formula  system  method  remark  result
α-cristobalite SiO2(101) at a single-silanol coverage of 4.9 groups/nm²  etch step (*O)3Zr(OH) + HF(g) → (*O)3ZrF + H2O(g) (HF replacing OH; Zr in place of the reacting Si atom), simulation cell of 1.63 nm²  rev-vdW-DF2//r2SCAN+rVV10  not checked against measurements  ΔE (separated reactants → separated products) -0.50 eV; reaction energy before product desorption (relative to isolated reactants) -1.17 eV; desorption energy E_des of the volatile product 0.68 eV
surface reaction BHOC(CH3)(CHC(CH3)(O))_ads → acac_ads + BH_ads on Ru(0001)  acac: acetylacetonate  rev-vdW-DF2  not checked against measurements  ΔEr (each adsorbed species calculated separately) 0.56 eV
amorphous TiO2 with 4.1 OH/nm²  reaction [C5H7O2]* + MoCl5 → Cl* + [C5H7O2]MoCl4* at a full inhibitor layer of acetylacetone (enol) (bound by Hacac + OH* → C5H7O2* + H2O; 2.0 per nm²), A = 1.46 nm² per cell  r2SCAN+rVV10  not checked against measurements; in the adsorbed product the ligand only bridges to the surface; one patch of a glass that a learned potential made  reaction energy to the adsorbed products, relative to the separated reactants -1.02 eV
dissociation of adsorbed CH3C(CH2)N into adsorbed CH3C(CH)N and H on Mo(110)  -  r2SCAN+rVV10//rev-vdW-DF2  not checked against measurements  ΔEr (each adsorbed species calculated separately) -0.47 eV